crystal, space group, system, method, remark, result, experiment
hexagonal CuCo, #187, +0.8% (10-10) biaxial strain, WC, -, mean density of states in a window of roughly ±0.2 eV centred on E_F 1.017 states/eV per atom; avg. Fermi velocity v_F 3.207 10⁵ m/s; spin polarization near E_F -65.72 %; highest spin moment of any atom 1.647 μB, -
copper, -, -, PBEsol, -, mean density of states in a window of roughly ±0.2 eV centred on E_F 0.299 states/eV per atom; avg. Fermi velocity v_F 10.86 10⁵ m/s; Voigt–Reuss–Hill shear modulus 61.23 GPa; Young's modulus (Voigt–Reuss–Hill average) 164.3 GPa; elastic modulus C11 214.5 GPa; elastic modulus C12 151.9 GPa, "shear modulus 46 GPa (298 K, annealed), Young's modulus 124 GPa (wire), C11 170 GPa (fcc, single crystal, listed beside 0 K calculations), C12 123 GPa (fcc, single crystal, 298 K)"
hexagonal BiCu, #194, [1-100] axis strained uniaxially by +2.4%, PBEsol, -, mean density of states in a window of roughly ±0.2 eV centred on E_F 0.404 states/eV per atom; avg. Fermi velocity v_F 8.726 10⁵ m/s; E_strained − E_unstrained 2.436 meV/atom; uniaxial tensile stress (negative in compression) 1.760 GPa, -
hexagonal Zn2PF, #187, -, LDA, doubtful, mean density of states in a window of roughly ±0.2 eV centred on E_F 0.087 states/eV per atom, -
rhombohedral Mo2Ti3N5, #166, -, PW91, -, mean density of states in a window of roughly ±0.2 eV centred on E_F 0.499 states/eV per atom, -
Cu3Au-type InMg3, -, -, PBE, -, mean density of states in a window of roughly ±0.2 eV centred on E_F 0.410 states/eV per atom; Voigt–Reuss–Hill shear modulus 18.54 GPa; Young's modulus (Voigt–Reuss–Hill average) 48.03 GPa; elastic modulus C11 62.86 GPa; elastic modulus C12 27.27 GPa; elastic modulus C44 19.05 GPa, -
MoSi2-type CuHf2, #139, -, r2SCAN, -, mean density of states in a window of roughly ±0.2 eV centred on E_F 0.456 states/eV per atom; avg. Fermi velocity v_F 3.883 10⁵ m/s, -
monoclinic ordered Zr0.5Ti0.5Se2, #10, -1.2% (100) biaxial strain, PBE+D3(BJ), doubtful, mean density of states in a window of roughly ±0.2 eV centred on E_F 0.232 states/eV per atom, -